Simulation summary

Within DFT-r2SCAN, PtPd3Tl2S6 (P-3m1) is found to have a hole eff. mass (ab plane) of 0.96 m0 and a c-axis hole effective mass of 0.55 m0.

ZnCs2I4 (Pnma) was studied in r2SCAN+rVV10, where its mh* along b equals 0.39 m0, its c-axis hole effective mass equals 5.7 m0 and its hole effective mass along a equals 6.4 m0.

Within r2SCAN+rVV10, Pb3Te2S (Immm) is found to have a mh* along b of 0.097 m0, a c-axis hole effective mass of 0.21 m0 and a hole effective mass along a of 0.26 m0.

C10H10N2O (P-1) was studied in r2SCAN+rVV10, where its hole effective mass mh* at 7° to the [111] axis equals 2.3 m0 and its mh at 16° to [100] equals 36 m0.

Within r2SCAN+U, VRaF6 (C2/m) is found to have a hole effective mass at 19° from the normal to the bc plane of 12 m0, a hole eff. mass (19° from c) of 20 m0 and a mh* along b of 30 m0.

Within r2SCAN+rVV10, CaSr2I6 (C2/m) is found to have a hole effective mass mh* at 20° to the [10−1] axis of 0.50 m0, a mh* along b of 1.8 m0 and a hole effective mass mh* at 22° to the [101] axis of 1.9 m0.

Within DFT-r2SCAN, CsTlS2O8 (R-3) is found to have a hole eff. mass (ab plane) of 5.6 m0 and a c-axis hole effective mass of 6.5 m0.

AlYBaSe4 (P21/m) was studied in r2SCAN+rVV10, where its mh* along b equals 0.28 m0, its effective hole mass mh parallel to [101] equals 2.9 m0 and its hole effective mass mh* at 16° to the [10−1] axis equals 4.1 m0.

C26H28N6 (P-1) was studied in r2SCAN+rVV10, where its hole eff. mass (7° from c) equals 9.7 m0 and its mh at 8° to [100] equals 22 m0.

Within r2SCAN+rVV10, MgBaSe2 (Cmcm) is found to have a c-axis hole effective mass of 0.30 m0, a mh* along b of 2.4 m0 and a hole effective mass along a of 5.0 m0.

Within r2SCAN+rVV10, C10H9CdNO8 (P-1) is found to have a hole effective mass mh* at 15° to the [10−1] axis of 20 m0.

Within r2SCAN+rVV10, ScAgSrTe3 (C2/m) is found to have a mh* along b of 0.16 m0, a hole eff. mass (12° from c) of 0.80 m0 and a hole effective mass at 12° from the normal to the bc plane of 1.7 m0.